Compound; Case; Theory; Remark; Result
amorphous In2O3; "O atom (bonded to 5 In; 2.77 Å from the defect) at interstitial H (charge -1; as H on metal; nearest metals In at 1.8 Å, In at 2.0 Å, In at 2.9 Å, In at 3.1 Å and In at 3.1 Å)"; LAK on r2SCAN geometries; "such values missed their lab check; a learned potential made the glass; usually not the lowest form at this charge; includes a lasting rearrangement of the glass; the sign means little, as η is near 1"; NQCC C_Q for ¹⁷O -1.17 MHz
amorphous In-Zn oxide (In:Zn = 5:1); "O atom (bonded to 1 In and 3 Zn; 3.93 Å from the defect) at an O vacancy (charge +2; the missing O was bonded to 4 In; nearest metals In at 2.0 Å, In at 2.5 Å, In at 2.9 Å, In at 3.0 Å and Zn at 3.2 Å)"; HSE06 on r2SCAN geometries; "such values missed their lab check; a learned potential made the glass; includes a lasting rearrangement of the glass"; NQCC C_Q for ¹⁷O 2.45 MHz
non-crystalline In-Ga oxide of metal composition In:Ga = 3:1; "O atom (bonded to 4 In; 3.80 Å from the defect) at an O vacancy (charge 0; the missing O was bonded to 4 In; nearest metals In at 1.7 Å, In at 2.2 Å, In at 2.4 Å, In at 2.8 Å and In at 3.3 Å)"; HSE06 on r2SCAN geometries; "such values missed their lab check; a learned potential made the glass; it may ionize in a larger cell"; NQCC C_Q for ¹⁷O -2.81 MHz
In-Ga-Zn oxide (amorphous, 2:3:1 metal atomic ratio); "O atom (bonded to 3 Ga; to 1 In and 3 Ga without the defect; 2.92 Å from the defect) at an O vacancy (charge +2; the missing O was bonded to 2 In and 1 Ga; nearest metals In at 2.1 Å, In at 2.4 Å, Ga at 2.8 Å, Ga at 3.1 Å and Zn at 3.3 Å)"; LAK on r2SCAN geometries; "such values missed their lab check; a learned potential made the glass; includes a lasting rearrangement of the glass"; NQCC C_Q for ¹⁷O 4.11 MHz
non-crystalline Ga-Zn oxide of metal composition Ga:Zn = 1:1; "O atom (bonded to 2 Ga and 2 Zn; to 2 Ga and 1 Zn without the defect; 2.56 Å from the defect) at interstitial H (charge -1; as H on metal; nearest metals Ga at 1.5 Å, Zn at 2.8 Å, Zn at 2.9 Å, Ga at 3.1 Å and Ga at 3.2 Å)"; LAK on r2SCAN geometries; "such values missed their lab check; a learned potential made the glass; usually not the lowest form at this charge"; NQCC C_Q for ¹⁷O -2.22 MHz
amorphous In-Zn oxide (In:Zn = 2:1); "O atom (bonded to 2 In and 1 Zn; 3.68 Å from the defect) at an O vacancy (charge +2; the missing O was bonded to 1 In and 3 Zn; nearest metals Zn at 1.9 Å, Zn at 2.3 Å, Zn at 2.4 Å, In at 2.5 Å and In at 3.3 Å)"; r²SCAN; "such values missed their lab check; a learned potential made the glass"; "NQCC C_Q for ¹⁷O 4.44 MHz; asymmetry ηQ of the quadrupole coupling tensor 0.68"
low-density amorphous InGaZnO4 (4.75 g/cm³); "O atom (bonded to 2 Ga and 1 Zn; 2.95 Å from the defect) at an O vacancy with one H 4.1 Å away (charge +1; as H on metal; the missing O was bonded to 2 Ga and 1 Zn; the metals nearest to the vacant site are Zn at 2.0 Å, Ga at 2.5 Å, Ga at 3.3 Å, In at 3.6 Å and In at 3.7 Å)"; LAK on r2SCAN geometries; "such values missed their lab check; a learned potential made the glass; includes a lasting rearrangement of the glass"; NQCC C_Q for ¹⁷O 4.28 MHz
amorphous In-Ga-Zn oxide (In:Ga:Zn = 1:4:1); "O atom (bonded to 1 In, 1 Ga and 1 Zn; 3.09 Å from the defect) at interstitial H (charge -1; as a hydroxyl; nearest metals Ga at 2.3 Å, Zn at 2.6 Å, Ga at 2.6 Å, In at 2.8 Å and Zn at 2.9 Å)"; r²SCAN; "such values missed their lab check; a learned potential made the glass; metals trap two of the electrons, and in HSE06 such forms are almost never as stable as charge +1; includes a lasting rearrangement of the glass"; "NQCC C_Q for ¹⁷O 4.37 MHz; asymmetry ηQ of the quadrupole coupling tensor 0.32"
In-Ga-Zn oxide (amorphous, 2:1:2 metal atomic ratio); "O atom (bonded to 1 In, 1 Ga and 2 Zn; 3.34 Å from the defect) at an O vacancy (charge +2; the missing O was bonded to 2 In and 1 Ga; nearest metals Ga at 2.0 Å, In at 2.2 Å, In at 2.5 Å, Ga at 3.3 Å and Zn at 3.6 Å)"; LAK on r2SCAN geometries; "such values missed their lab check; a learned potential made the glass; includes a lasting rearrangement of the glass"; NQCC C_Q for ¹⁷O 2.35 MHz
non-crystalline In-Ga oxide of metal composition In:Ga = 2:1; O atom (bonded to 3 In and 1 Ga at 2.08 to 2.25 Å), defect-free, melt-quenched sample 3; r²SCAN; "such values missed their lab check; a learned potential made the glass"; "NQCC C_Q for ¹⁷O 1.55 MHz; asymmetry ηQ of the quadrupole coupling tensor 0.61"
In-Ga-Zn oxide (amorphous, 1:3:6 metal atomic ratio); "O atom (bonded to 1 Ga and 3 Zn; 2.80 Å from the defect) at an O vacancy holding one H (charge +1; as H on metal; the missing O was bonded to 1 Ga and 3 Zn; nearest metals Zn at 1.6 Å, Ga at 2.3 Å, Zn at 2.5 Å, Ga at 3.0 Å and Zn at 3.2 Å)"; HSE06 on r2SCAN geometries; "such values missed their lab check; a learned potential made the glass"; NQCC C_Q for ¹⁷O 1.90 MHz
non-crystalline In-Zn oxide of metal composition In:Zn = 1:3; "O atom (bonded to 1 In and 3 Zn; 2.86 Å from the defect) at an O vacancy holding one H (charge +1; as H on metal; the missing O was bonded to 1 In and 3 Zn; nearest metals Zn at 1.8 Å, In at 2.1 Å, Zn at 2.5 Å, Zn at 2.6 Å and Zn at 2.9 Å)"; r²SCAN; "such values missed their lab check; a learned potential made the glass"; "NQCC C_Q for ¹⁷O 3.49 MHz; asymmetry ηQ of the quadrupole coupling tensor 0.06"
amorphous In-Ga-Zn oxide (In:Ga:Zn = 2:1:1); "O atom (bonded to 3 In; 3.26 Å from the defect) at interstitial H (charge +1; as a hydroxyl; nearest metals Ga at 2.3 Å, In at 2.6 Å, In at 2.8 Å, Ga at 3.1 Å and In at 3.2 Å)"; LAK on r2SCAN geometries; "such values missed their lab check; a learned potential made the glass; includes a lasting rearrangement of the glass"; NQCC C_Q for ¹⁷O 4.04 MHz
In-Ga-Zn oxide (amorphous, 2:1:3 metal atomic ratio); "O atom (bonded to 2 In, 1 Ga and 1 Zn; 3.38 Å from the defect) at an O vacancy holding one H (charge +1; as H on metal; the missing O was bonded to 1 In and 2 Zn; nearest metals Zn at 1.8 Å, In at 2.0 Å, Zn at 2.6 Å, Zn at 3.4 Å and Zn at 3.4 Å)"; HSE06 on r2SCAN geometries; "such values missed their lab check; a learned potential made the glass; the sign means little, as η is near 1"; NQCC C_Q for ¹⁷O -2.04 MHz
In-Ga-Zn oxide (amorphous, 1:1:2 metal atomic ratio); "O atom (bonded to 1 In, 1 Ga and 1 Zn; to 1 In, 2 Ga and 1 Zn without the defect; 3.09 Å from the defect) at an O vacancy (charge +2; the missing O was bonded to 1 In and 2 Ga; nearest metals Ga at 1.8 Å, In at 2.4 Å, Ga at 2.7 Å, Ga at 3.2 Å and In at 3.6 Å)"; HSE06 on r2SCAN geometries; "such values missed their lab check; a learned potential made the glass"; NQCC C_Q for ¹⁷O 4.34 MHz
amorphous In-Ga oxide (In:Ga = 1:1); "O atom (bonded to 2 In and 1 Ga; 2.96 Å from the defect) at an O vacancy with one H 3.7 Å away (charge -1; as H on metal; the missing O was bonded to 1 In and 2 Ga; the metals nearest to the vacant site are In at 1.5 Å, In at 2.0 Å, In at 2.4 Å, In at 3.3 Å and Ga at 3.3 Å)"; r²SCAN; "such values missed their lab check; a learned potential made the glass; it may ionize in a larger cell; metals trap two of the electrons, and in HSE06 such forms are almost never as stable as charge +1"; "NQCC C_Q for ¹⁷O 5.39 MHz; asymmetry ηQ of the quadrupole coupling tensor 0.35"
non-crystalline In-Zn oxide of metal composition In:Zn = 1:5; "O atom (bonded to 4 Zn; 3.29 Å from the defect) at interstitial H (charge +1; as a hydroxyl; nearest metals Zn at 2.4 Å, Zn at 2.5 Å, Zn at 2.5 Å, Zn at 2.6 Å and Zn at 2.6 Å)"; r²SCAN; "such values missed their lab check; a learned potential made the glass; includes a lasting rearrangement of the glass"; "NQCC C_Q for ¹⁷O -2.33 MHz; asymmetry ηQ of the quadrupole coupling tensor 0.62"
amorphous In-Ga-Zn oxide (In:Ga:Zn = 4:2:3); "O atom (bonded to 2 In and 2 Zn; 3.19 Å from the defect) at an O vacancy holding one H (charge -1; as H on metal; the missing O was bonded to 2 In and 1 Ga; nearest metals In at 1.8 Å, In at 1.8 Å, Ga at 2.1 Å, In at 3.1 Å and Ga at 3.2 Å)"; LAK on r2SCAN geometries; "such values missed their lab check; a learned potential made the glass; it may ionize in a larger cell; metals trap two of the electrons, and in HSE06 such forms are almost never as stable as charge +1"; NQCC C_Q for ¹⁷O -4.13 MHz
In-Ga-Zn oxide (amorphous, 3:1:1 metal atomic ratio); "O atom (bonded to 2 In and 1 Zn; 3.50 Å from the defect) at an O vacancy with one H 2.2 Å away (charge -1; as H on metal; the missing O was bonded to 2 In and 1 Zn; the metals nearest to the vacant site are In at 1.6 Å, Zn at 1.7 Å, In at 2.4 Å, Ga at 3.3 Å and In at 3.5 Å)"; r²SCAN; "such values missed their lab check; a learned potential made the glass; it may ionize in a larger cell; metals trap two of the electrons, and in HSE06 such forms are almost never as stable as charge +1"; "NQCC C_Q for ¹⁷O 4.68 MHz; asymmetry ηQ of the quadrupole coupling tensor 0.62"
In-Ga-Zn oxide (amorphous, 4:1:1 metal atomic ratio); O atom (bonded to 3 In at 2.01 to 2.29 Å), defect-free, melt-quenched sample 7; r²SCAN; "such values missed their lab check; a learned potential made the glass"; "NQCC C_Q for ¹⁷O 5.35 MHz; asymmetry ηQ of the quadrupole coupling tensor 0.84"
amorphous In-Ga oxide (In:Ga = 1:2); O atom (bonded to 1 In and 1 Ga at 1.77 to 2.01 Å), defect-free, quenched sample 4; r²SCAN; "such values missed their lab check; a learned potential made the glass"; "NQCC C_Q for ¹⁷O -6.23 MHz; asymmetry ηQ of the quadrupole coupling tensor 0.58"
non-crystalline In-Zn oxide of metal composition In:Zn = 1:2; O atom (bonded to 2 In and 2 Zn at 1.96 to 2.20 Å), defect-free, melt-quenched sample 3; r²SCAN; "such values missed their lab check; a learned potential made the glass"; "NQCC C_Q for ¹⁷O 2.55 MHz; asymmetry ηQ of the quadrupole coupling tensor 0.69"
In-Ga-Zn oxide (amorphous, 5:1:6 metal atomic ratio); "O atom (bonded to 1 In, 1 Ga and 2 Zn; to 1 In and 3 Zn without the defect; 2.64 Å from the defect) at an O vacancy holding one H (charge -1; as H on metal; the missing O was bonded to 1 In, 1 Ga and 2 Zn; nearest metals Ga at 1.5 Å, Zn at 1.9 Å, In at 2.0 Å, Zn at 2.7 Å and Zn at 2.8 Å)"; r²SCAN; "such values missed their lab check; a learned potential made the glass; it may ionize in a larger cell; metals trap two of the electrons, and in HSE06 such forms are almost never as stable as charge +1"; "NQCC C_Q for ¹⁷O -2.07 MHz; asymmetry ηQ of the quadrupole coupling tensor 0.50"
a-Ga2O3; "O atom (bonded to 3 Ga; 2.59 Å from the defect) at interstitial H (charge -1; as a hydroxyl; nearest metals Ga at 2.4 Å, Ga at 2.6 Å, Ga at 2.8 Å, Ga at 2.8 Å and Ga at 2.9 Å)"; HSE06 on r2SCAN geometries; "such values missed their lab check; a learned potential made the glass; metals trap two of the electrons"; NQCC C_Q for ¹⁷O 5.76 MHz
non-crystalline Ga-Zn oxide of metal composition Ga:Zn = 2:1; "O atom (bonded to 2 Ga and 1 Zn; 2.79 Å from the defect) at an O vacancy with one H 2.2 Å away (charge -1; as H on metal; the missing O was bonded to 2 Ga and 1 Zn; the metals nearest to the vacant site are Ga at 1.2 Å, Zn at 1.9 Å, Ga at 2.4 Å, Ga at 2.7 Å and Zn at 3.1 Å)"; HSE06 on r2SCAN geometries; "such values missed their lab check; a learned potential made the glass; metals trap two of the electrons"; NQCC C_Q for ¹⁷O 6.10 MHz
In-Ga-Zn oxide (amorphous, 10:1:1 metal atomic ratio); O atom (bonded to 4 In at 2.07 to 2.27 Å), defect-free, melt-quenched sample 7; r²SCAN; "such values missed their lab check; a learned potential made the glass"; "NQCC C_Q for ¹⁷O 2.18 MHz; asymmetry ηQ of the quadrupole coupling tensor 0.50"
In-Ga-Zn oxide (amorphous, 1:2:1 metal atomic ratio); O atom (bonded to 2 In and 1 Ga at 1.87 to 2.17 Å), defect-free, melt-quenched sample 7; r²SCAN; "such values missed their lab check; a learned potential made the glass"; "NQCC C_Q for ¹⁷O 5.96 MHz; asymmetry ηQ of the quadrupole coupling tensor 0.12"
non-crystalline In-Zn oxide of metal composition In:Zn = 1:1; "O atom (neighbours Zn at 2.02 Å (which has 5 O), Zn at 2.05 Å (5 O), In at 2.23 Å (5 O), In at 2.31 Å (6 O); 2.51 Å from the defect) at an O vacancy with one H 2.0 Å away (charge -1; as H on metal; the missing O was bonded to 3 In and 1 Zn; the metals nearest to the vacant site are Zn at 1.5 Å, In at 2.0 Å, In at 2.3 Å, In at 2.8 Å and In at 3.0 Å)"; LAK on r2SCAN geometries; "such values missed their lab check; a learned potential made the glass; it may ionize in a larger cell; metals trap two of the electrons, and in HSE06 such forms are almost never as stable as charge +1"; "NQCC C_Q for ¹⁷O 3.34 MHz; asymmetry ηQ of the quadrupole coupling tensor 0.46"
In-Ga-Zn oxide (amorphous, 3:2:1 metal atomic ratio); "O atom (bonded to 1 In, 1 Ga and 1 Zn; 2.75 Å from the defect) at an O vacancy holding one H (charge +1; as H on metal; the missing O was bonded to 2 In, 1 Ga and 1 Zn; nearest metals In at 2.0 Å, In at 2.1 Å, Ga at 2.7 Å, Zn at 2.9 Å and Zn at 3.0 Å)"; LAK on r2SCAN geometries; "such values missed their lab check; a learned potential made the glass"; NQCC C_Q for ¹⁷O 4.23 MHz
amorphous In-Ga-Zn oxide (In:Ga:Zn = 5:1:3); "O atom (bonded to 4 In; 3.35 Å from the defect) at interstitial H (charge -1; as H on metal; nearest metals Zn at 1.7 Å, In at 1.9 Å, In at 2.7 Å, In at 3.3 Å and Ga at 3.3 Å)"; LAK on r2SCAN geometries; "such values missed their lab check; a learned potential made the glass; usually not the lowest form at this charge"; NQCC C_Q for ¹⁷O 2.03 MHz
non-crystalline Ga-Zn oxide of metal composition Ga:Zn = 5:1; O atom (bonded to 3 Ga at 1.85 to 1.89 Å), defect-free, melt-quenched sample 3; HSE06 on r2SCAN geometries; "such values missed their lab check; a learned potential made the glass"; NQCC C_Q for ¹⁷O 6.69 MHz
non-crystalline Ga-Zn oxide of metal composition Ga:Zn = 1:5; "O atom (bonded to 1 Ga and 2 Zn; 3.72 Å from the defect) at an O vacancy (charge +2; the missing O was bonded to 1 Ga and 3 Zn; nearest metals Zn at 2.0 Å, Zn at 2.4 Å, Zn at 2.6 Å, Ga at 2.6 Å and Zn at 3.0 Å)"; HSE06 on r2SCAN geometries; "such values missed their lab check; a learned potential made the glass"; NQCC C_Q for ¹⁷O 3.69 MHz